{"formula": "Ta2ZrN", "sg": "P4/nmm", "xc": "LAK", "calculated energy band gap [eV]": 0.00}
{"formula": "AlAu2", "sg": "Pnma", "xc": "HSE12", "calculated energy band gap [eV]": 0.00, "lab value": "AlAu2 (phase not stated): band gap 0 eV (metallic, no gap)"}
{"formula": "InCuAuCo", "sg": "P42/mmc", "xc": "HSE06", "remark": "not the ground state; doubtful", "calculated energy band gap [eV]": 0.00}
{"formula": "Co4Mn2GaSi", "sg": "P4/mmm", "case": "1 + 1 superlattice", "xc": "PBEsol", "calculated energy band gap [eV]": 0.00}
{"formula": "Co2AsTe2", "case": "two-dimensional structure", "xc": "PBEsol+DMFT", "calculated energy band gap [eV]": 0.00}
{"formula": "Mg2SiGeO6", "sg": "Amm2", "case": "2/2 SL", "xc": "HSE06", "calculated energy band gap [eV]": 5.51}
{"formula": "Co4NbTi", "sg": "F-43m", "case": "1/1 SL", "xc": "PBEsol", "calculated energy band gap [eV]": 0.00}
{"formula": "Ag2BrI", "case": "two-dimensional structure", "xc": "HSE06@PBE", "calculated energy band gap [eV]": 2.70}
{"formula": "Ag2ScAlO4", "sg": "P2/m", "case": "3 + 3 superlattice", "xc": "HISS", "calculated energy band gap [eV]": 3.82}
{"formula": "PtNiMo2", "sg": "P2/m", "case": "4/4 SL", "xc": "HSE06", "calculated energy band gap [eV]": 0.00}
{"formula": "A15 AuV3", "sg": "Pm-3n", "xc": "OFR2", "calculated energy band gap [eV]": 0.00, "lab value": "band gap 0 eV (A15, a metal, no gap)"}
{"formula": "InBiAs2", "sg": "R3m", "xc": "r2SCAN", "calculated energy band gap [eV]": 0.00}
{"formula": "CoPt2Mo", "sg": "Cmcm", "xc": "SOGGA11", "calculated energy band gap [eV]": 0.00}
{"formula": "CoRuIrMgC", "sg": "Pmm2", "case": "4/4 SL", "xc": "HSE06", "calculated energy band gap [eV]": 0.00}
{"formula": "ferroelectric TaLiO3", "sg": "R3c", "xc": "CAM-B3LYP", "calculated energy band gap [eV]": 8.49, "lab value": "band gap 4.7 eV"}
{"formula": "Al6NbTa", "sg": "P4/mmm", "case": "1/1 SL", "xc": "rSCAN", "calculated energy band gap [eV]": 0.00}
{"formula": "Pt5In", "sg": "Cmmm", "xc": "MS-PBEl", "calculated energy band gap [eV]": 0.00}
{"formula": "TaTeSe3", "sg": "Ama2", "xc": "HSE06", "calculated energy band gap [eV]": 0.00}
{"formula": "LaYTa2O8", "sg": "P2", "case": "1 + 1 superlattice", "xc": "r²SCAN-L", "calculated energy band gap [eV]": 4.19}
{"formula": "Ag2KFrTe2", "sg": "P-3m1", "xc": "PBEsol", "calculated energy band gap [eV]": 0.39}
{"formula": "Pt2Ir2PdV", "sg": "Cm", "case": "2/2 SL", "xc": "HISS+SOC", "calculated energy band gap [eV]": 0.00}
{"formula": "WV2Re2Al", "sg": "Imm2", "case": "1 + 1 superlattice", "xc": "PBEsol+DMFT", "calculated energy band gap [eV]": 0.00}
{"formula": "SnHgSrBa", "sg": "P4/mmm", "case": "2/2 SL", "xc": "HSE06", "calculated energy band gap [eV]": 0.00}
{"formula": "Mn2HfAs2", "sg": "I4/mmm", "xc": "PBEsol", "calculated energy band gap [eV]": 0.00}
{"formula": "RuFeSi4", "sg": "P4/mmm", "case": "1/1 SL", "xc": "r2SCAN", "calculated energy band gap [eV]": 0.00}
{"formula": "rhombohedral WS2", "xc": "HSE06+D3(BJ)", "calculated energy band gap [eV]": 1.33, "lab value": "optical gap 2.07 eV (3R)"}
{"formula": "cubic Ti2C", "xc": "r2SCAN", "calculated energy band gap [eV]": 0.00}
{"formula": "Ba3STeSe", "sg": "P2/m", "case": "1/1 SL", "xc": "HSE06", "calculated energy band gap [eV]": 2.52}
{"formula": "Zr2TeSeS2", "sg": "P2/m", "case": "2/2 SL", "xc": "vdW-DF3-opt1", "calculated energy band gap [eV]": 0.00}
{"formula": "SnZn2Co2Ge", "sg": "Amm2", "case": "1/1 SL", "xc": "rMS-RPBEl", "calculated energy band gap [eV]": 0.00}
{"formula": "PtCr", "sg": "P4/mmm", "xc": "PBEsol+DMFT", "calculated energy band gap [eV]": 0.00}
{"formula": "TaNaO3", "sg": "R3c", "xc": "GW (G₀W₀@PBE)", "calculated energy band gap [eV]": 4.25, "lab value": "TaNaO3 (phase not stated): band gap 4.0 eV (powder, NiO-loaded photocatalyst)"}